Computed values

r²SCAN gives TiV2W5 in I4/mmm (remark: metallic, and in good metals electrons carry most of the heat) a Pugh ratio (K/G) of 3.78, a compressional wave velocity of 4.88 km/s, a shear sound velocity of 2.16 km/s, a mean sound speed of 2.44 km/s, a Debye temperature of 293 K and an amorphous limit of the lattice thermal conductivity of 0.84 W m-1 K-1. r²SCAN gives VP₂ in C2/m (remark: metallic, and in good metals electrons carry most of the heat) a Pugh ratio (K/G) of 1.23, a compressional wave velocity of 8.53 km/s, a shear sound velocity of 5.33 km/s, a mean sound speed of 5.87 km/s, a Debye temperature of 732 K and an amorphous limit of the lattice thermal conductivity of 1.9 W m-1 K-1.